reaction Cu(hfac)(vtms)* → Cu(vtms)* + hfac* on Al-terminated θ-CuAl2(001), hfac: hexafluoroacetylacetonate, vtms: vinyltrimethylsilane, SiC5H12 by harmonic transition-state theory on rev-vdW-DF2 (remark: this method missed its lab check on barriers; the surface itself rearranges; the barrier may be too low, as DFT didn't follow the whole path; it probably has a faster way to split) -> log10(k_rev/s⁻¹) at 300 °C, per site at unit coverages 2.4